1. H₂O/Al₃Ta(110) (Al-terminated): rev-vdW-DF2 d(O_ads–Al_surf), shortest 2.07 Å, internal O-H bond length of the adsorbate 0.98 Å
2. CH₃CH(CH₃)OH* on γ-TiAl(110) with Al termination: rev-vdW-DF2 d(O_ads–Al_surf), shortest 2.03 Å, d_C–C of the adsorbed species 1.51 Å, internal C-O bond length of the adsorbate 1.48 Å
3. SiO adsorbed on the Al/Rh termination of RhAl(110): rev-vdW-DF2 d(O_ads–Al_surf), shortest 1.84 Å, d(Si_ads–Rh_surf), shortest 2.33 Å, d(Si_ads–Al_surf), shortest 2.55 Å, internal O-Si bond length of the adsorbate 1.62 Å
4. OSiO/Al₃Ti(110) (Al-terminated): rev-vdW-DF2 (remark: the surface itself rearranges) d(O_ads–Al_surf), shortest 1.88 Å, d(Si_ads–Ti_surf), shortest 2.41 Å, d(Si_ads–Al_surf), shortest 2.57 Å, longest O–Si bond in the adsorbed species 1.79 Å
5. EtOH adsorbed on amorphous Al2O3 with 7.2 OH per nm², adsorbed as the whole molecule, 0.90 per square nanometre: r2SCAN+rVV10 (remark: one small patch, and a learned potential made the glass; the surface is metastable, as it has a lower form) length of the shortest adsorbate-to-surface O-Al bond 1.97 Å, largest-magnitude change in C-O bond length on adsorption (signed) 0.028 Å, largest-magnitude change in C-H bond length on adsorption (signed) -0.011 Å
6. CH₃C(O)CC(CH₃)O adsorbed on the Al/Ni termination of NiAl(110): rev-vdW-DF2 d(O_ads–Al_surf), shortest 1.84 Å, d(C_ads–Ni_surf), shortest 1.98 Å, d_max(C-C) within the adsorbate 1.51 Å, internal C-O bond length of the adsorbate 1.30 Å
7. CH3O adsorbed on Al/Ir-terminated IrAl(110): rev-vdW-DF2 d(O_ads–Al_surf), shortest 2.00 Å, d(O_ads–Ir_surf), shortest 2.27 Å, internal C-H bond length of the adsorbate 1.10 Å, internal C-O bond length of the adsorbate 1.45 Å
8. O₃ on clean RuAl(110), coverage 1.00 per nm², reacted: split into 3 × O (on Al and Ru), 2 O-O bonds opened: vdW-DF2 length of the shortest adsorbate-to-surface O-Al bond 1.78 Å
9. dmap adsorbed on Al-terminated θ-CuAl2(001) precovered with 2.7 dmap per nm², 1.83 nm² cell, dmap: 1-dimethylamino-2-propoxide: rev-vdW-DF2 (remark: the surface itself rearranges; the layer rearranges into a higher form than its reference, and a lower one may exist; the search may have missed a lower arrangement of the layer) d(O_ads–Al_surf), shortest 1.79 Å, d_max(C-C) within the adsorbate 1.54 Å, internal C-O bond length of the adsorbate 1.41 Å, longest C–N bond in the adsorbed species 1.47 Å
10. enol-Hacac adsorbed on clean AlN(10-10), adsorbed as the whole molecule, 1.08 per square nanometre: r2SCAN+rVV10 (remark: at best metastable, as a reacted form is lower in r2SCAN+rVV10) length of the shortest adsorbate-to-surface O-Al bond 1.76 Å, length of the shortest adsorbate-to-surface C-N bond 1.46 Å, largest-magnitude change in C-O bond length on adsorption (signed) 0.262 Å, largest C-C bond length change, adsorbed minus free molecule 0.127 Å, largest-magnitude change in O-H bond length on adsorption (signed) -0.071 Å
11. ethyl alcohol adsorbed on an uncovered aluminum (111) surface, adsorbed as the whole molecule, 0.91 per square nanometre: r2SCAN+rVV10 length of the shortest adsorbate-to-surface O-Al bond 2.02 Å, largest-magnitude change in C-O bond length on adsorption (signed) 0.033 Å